Computed values

[transition-state theory with Eckart tunneling on CCSD(T)//ωB97X-D3(BJ)] the gas-phase protolysis B(CH3)3 + PH3 → CH3B(CH3)PH2 + CH4 (remark: the same calculation in ωB97M-V missed its lab check on rates): log10 of the rate constant in cm³ molecule⁻¹ s⁻¹ (100 °C, high-pressure limit) = -30.9, log10 of the rate constant in cm³ molecule⁻¹ s⁻¹ (200 °C, high-pressure limit) = -27.4, log10 of the rate constant in cm³ molecule⁻¹ s⁻¹ (300 °C, high-pressure limit) = -24.9, log10 of the rate constant in cm³ molecule⁻¹ s⁻¹ (400 °C, high-pressure limit) = -23.2
[transition-state theory with Eckart tunneling on PBE0-D3(BJ)//ωB97X-D3(BJ)] the gas-phase silylation Hf(N(CH3)2)4 + Si2H6 → Hf(N(CH3)2)3(SiH3) + SiH3N(CH3)2 (remark: not checked against measurements): log10 of the rate constant in cm³ molecule⁻¹ s⁻¹ (100 °C, high-pressure limit) = -23.6, log10 of the rate constant in cm³ molecule⁻¹ s⁻¹ (200 °C, high-pressure limit) = -22.1, log10 of the rate constant in cm³ molecule⁻¹ s⁻¹ (300 °C, high-pressure limit) = -21.0, log10 of the rate constant in cm³ molecule⁻¹ s⁻¹ (400 °C, high-pressure limit) = -20.2
[transition-state theory with Eckart tunneling on PW6B95-D3(BJ)//ωB97X-D3(BJ)] gas-phase protolysis MgCp2 + HCl → MgCpCl + CpH (remark: the same calculation in ωB97M-V missed its lab check on rates; a lower saddle may exist): log10 of the rate constant in cm³ molecule⁻¹ s⁻¹ (100 °C, high-pressure limit) = -15.5, log10 of the rate constant in cm³ molecule⁻¹ s⁻¹ (200 °C, high-pressure limit) = -14.8, log10 of the rate constant in cm³ molecule⁻¹ s⁻¹ (300 °C, high-pressure limit) = -14.3, log10 of the rate constant in cm³ molecule⁻¹ s⁻¹ (400 °C, high-pressure limit) = -13.9
[transition-state theory with Eckart tunneling on r2SCAN-D4//ωB97X-D3(BJ)] gas-phase reaction SiFI3 + HI → SiI4 + HF (remark: the same calculation in ωB97M-V missed its lab check on rates): log10 of the rate constant in cm³ molecule⁻¹ s⁻¹ (100 °C, high-pressure limit) = -38.7, log10 of the rate constant in cm³ molecule⁻¹ s⁻¹ (200 °C, high-pressure limit) = -33.3, log10 of the rate constant in cm³ molecule⁻¹ s⁻¹ (300 °C, high-pressure limit) = -29.8, log10 of the rate constant in cm³ molecule⁻¹ s⁻¹ (400 °C, high-pressure limit) = -27.3
[transition-state theory with Eckart tunneling on ωB97M-V//ωB97X-D3(BJ)] exchange reaction BBr2CH3(g) + Al(CH3)3(g) → BBr(CH3)2(g) + Al(CH3)2Br(g) (remark: not checked against measurements; overstated, as the saddle lies below the reactants): log10 of the rate constant in cm³ molecule⁻¹ s⁻¹ (100 °C, high-pressure limit) = -14.8, log10 of the rate constant in cm³ molecule⁻¹ s⁻¹ (200 °C, high-pressure limit) = -14.8, log10 of the rate constant in cm³ molecule⁻¹ s⁻¹ (300 °C, high-pressure limit) = -14.8, log10 of the rate constant in cm³ molecule⁻¹ s⁻¹ (400 °C, high-pressure limit) = -14.8
[transition-state theory with Eckart tunneling on r2SCAN-D4//ωB97X-D3(BJ)] vapor-phase addition of CH3OH to the molybdenum complex Mo((CH3)3CN)2(N(CH3)2)2 to form Mo((CH3)3CNH)((CH3)3CN)(N(CH3)2)2(CH3O) (remark: not checked against measurements; may be far slower at low pressure): log10 of the rate constant in cm³ molecule⁻¹ s⁻¹ (100 °C, high-pressure limit) = -20.4, log10 of the rate constant in cm³ molecule⁻¹ s⁻¹ (200 °C, high-pressure limit) = -19.5, log10 of the rate constant in cm³ molecule⁻¹ s⁻¹ (300 °C, high-pressure limit) = -18.8, log10 of the rate constant in cm³ molecule⁻¹ s⁻¹ (400 °C, high-pressure limit) = -18.3
[transition-state theory with Eckart tunneling on CCSD(T)//ωB97X-D3(BJ)] homogeneous gas reaction HfF4 + GeH3 → HfF3 + GeH3F (abstraction route) (remark: not checked against measurements; strong spin-orbit coupling is left out; its basis overbinds saddles with such heavy atoms, so the barrier is probably too low): log10 of the rate constant in cm³ molecule⁻¹ s⁻¹ (100 °C, high-pressure limit) = -27.8, log10 of the rate constant in cm³ molecule⁻¹ s⁻¹ (200 °C, high-pressure limit) = -24.0, log10 of the rate constant in cm³ molecule⁻¹ s⁻¹ (300 °C, high-pressure limit) = -21.8, log10 of the rate constant in cm³ molecule⁻¹ s⁻¹ (400 °C, high-pressure limit) = -20.4
[transition-state theory with Eckart tunneling on ωB97M-V//ωB97X-D3(BJ)] insertion SiCl(CH3)3(g) + SiHCl(g) → CH3Si(CH3)2SiHCl2(g) (remark: this method missed its lab check on rates; may be far slower at low pressure): log10 of the rate constant in cm³ molecule⁻¹ s⁻¹ (100 °C, high-pressure limit) = -17.8, log10 of the rate constant in cm³ molecule⁻¹ s⁻¹ (200 °C, high-pressure limit) = -17.2, log10 of the rate constant in cm³ molecule⁻¹ s⁻¹ (300 °C, high-pressure limit) = -16.7, log10 of the rate constant in cm³ molecule⁻¹ s⁻¹ (400 °C, high-pressure limit) = -16.4
[transition-state theory with Eckart tunneling on ωB97M-V//ωB97X-D3(BJ)] the gas-phase protolysis Rh(CH2CHCH2)3 + PH3 → Rh(CH2CHCH2)2(PH2) + CH3CHCH2 (remark: this method missed its lab check on rates): log10 of the rate constant in cm³ molecule⁻¹ s⁻¹ (100 °C, high-pressure limit) = -21.2, log10 of the rate constant in cm³ molecule⁻¹ s⁻¹ (200 °C, high-pressure limit) = -19.8, log10 of the rate constant in cm³ molecule⁻¹ s⁻¹ (300 °C, high-pressure limit) = -18.8, log10 of the rate constant in cm³ molecule⁻¹ s⁻¹ (400 °C, high-pressure limit) = -18.1
[transition-state theory with Eckart tunneling on PBE0-D3(BJ)//ωB97X-D3(BJ)] exchange reaction Al(CH3)2Cl(g) + TiCl4(g) → Al(CH3)Cl2(g) + Ti(CH3)Cl3(g) (remark: not checked against measurements; part of the path wasn't followed, so the barrier may be higher; overstated, as the saddle lies below the reactants): log10 of the rate constant in cm³ molecule⁻¹ s⁻¹ (100 °C, high-pressure limit) = -14.9, log10 of the rate constant in cm³ molecule⁻¹ s⁻¹ (200 °C, high-pressure limit) = -14.9, log10 of the rate constant in cm³ molecule⁻¹ s⁻¹ (300 °C, high-pressure limit) = -14.8, log10 of the rate constant in cm³ molecule⁻¹ s⁻¹ (400 °C, high-pressure limit) = -14.7
[transition-state theory with Eckart tunneling on r2SCAN-D4//ωB97X-D3(BJ)] gas-phase ligand exchange PtH(MeCp)(CH3)2 + BH3 → PtH2(MeCp)(CH3) + BH2CH3 (remark: not checked against measurements; a lower saddle may exist): log10 of the rate constant in cm³ molecule⁻¹ s⁻¹ (100 °C, high-pressure limit) = -20.9, log10 of the rate constant in cm³ molecule⁻¹ s⁻¹ (200 °C, high-pressure limit) = -19.3, log10 of the rate constant in cm³ molecule⁻¹ s⁻¹ (300 °C, high-pressure limit) = -18.3, log10 of the rate constant in cm³ molecule⁻¹ s⁻¹ (400 °C, high-pressure limit) = -17.5
[transition-state theory with Eckart tunneling on ωB97M-V//ωB97X-D3(BJ)] the gas-phase protolysis RhF6 + (CH3)3CNH2 → Rh((CH3)3CNH)F5 + HF (remark: this method missed its lab check on rates; in ωB97M-V at 300 °C it's limited by collisions, so only an upper bound; overstated, as the saddle lies below the reactants): log10 of the rate constant in cm³ molecule⁻¹ s⁻¹ (100 °C, high-pressure limit) = -9.5, log10 of the rate constant in cm³ molecule⁻¹ s⁻¹ (200 °C, high-pressure limit) = -9.5, log10 of the rate constant in cm³ molecule⁻¹ s⁻¹ (300 °C, high-pressure limit) = -9.4, log10 of the rate constant in cm³ molecule⁻¹ s⁻¹ (400 °C, high-pressure limit) = -9.4
[transition-state theory with Eckart tunneling on PBE0-D3(BJ)//ωB97X-D3(BJ)] gas-phase reaction Al(CH3CH(CH3)O)(CH3)2 + Si(NH2)(OSiH3)3 → Al(CH3CH(CH3)O)(CH3)(NH2) + Si(CH3)(OSiH3)3, second reactant: a molecular model of an amino group on oxide; surface modeled: silicon oxynitride (remark: not checked against measurements): log10 of the rate constant in cm³ molecule⁻¹ s⁻¹ (100 °C, high-pressure limit) = -22.6, log10 of the rate constant in cm³ molecule⁻¹ s⁻¹ (200 °C, high-pressure limit) = -21.9, log10 of the rate constant in cm³ molecule⁻¹ s⁻¹ (300 °C, high-pressure limit) = -21.4, log10 of the rate constant in cm³ molecule⁻¹ s⁻¹ (400 °C, high-pressure limit) = -21.0
[transition-state theory with Eckart tunneling on PW6B95-D3(BJ)//ωB97X-D3(BJ)] gas-phase reaction Ti(NH2)2Cl2 + NH3 → Ti(NH2)3Cl + HCl (remark: the same calculation in ωB97M-V missed its lab check on rates): log10 of the rate constant in cm³ molecule⁻¹ s⁻¹ (100 °C, high-pressure limit) = -22.3, log10 of the rate constant in cm³ molecule⁻¹ s⁻¹ (200 °C, high-pressure limit) = -20.4, log10 of the rate constant in cm³ molecule⁻¹ s⁻¹ (300 °C, high-pressure limit) = -19.2, log10 of the rate constant in cm³ molecule⁻¹ s⁻¹ (400 °C, high-pressure limit) = -18.3
[transition-state theory with Eckart tunneling on r2SCAN-D4//ωB97X-D3(BJ)] the gas-phase protolysis MoO2Cl2 + CH3C(O)OH → MoO2(CH3C(O)O)Cl + HCl (remark: the same calculation in ωB97M-V missed its lab check on rates): log10 of the rate constant in cm³ molecule⁻¹ s⁻¹ (100 °C, high-pressure limit) = -17.1, log10 of the rate constant in cm³ molecule⁻¹ s⁻¹ (200 °C, high-pressure limit) = -16.6, log10 of the rate constant in cm³ molecule⁻¹ s⁻¹ (300 °C, high-pressure limit) = -16.3, log10 of the rate constant in cm³ molecule⁻¹ s⁻¹ (400 °C, high-pressure limit) = -16.1
[transition-state theory with Eckart tunneling on PW6B95-D3(BJ)//ωB97X-D3(BJ)] the gas-phase ligand exchange SiH2Br2 + SiH4 → SiH3Br + SiH3Br (remark: not checked against measurements): log10 of the rate constant in cm³ molecule⁻¹ s⁻¹ (100 °C, high-pressure limit) = -35.5, log10 of the rate constant in cm³ molecule⁻¹ s⁻¹ (200 °C, high-pressure limit) = -30.7, log10 of the rate constant in cm³ molecule⁻¹ s⁻¹ (300 °C, high-pressure limit) = -27.5, log10 of the rate constant in cm³ molecule⁻¹ s⁻¹ (400 °C, high-pressure limit) = -25.2